| compound | space group | theory | DOS within ~0.2 eV of E_F [states/eV per atom] |
|---|---|---|---|
| LaAgSb | I4₁md, #109 | HSE06 | 0.493 |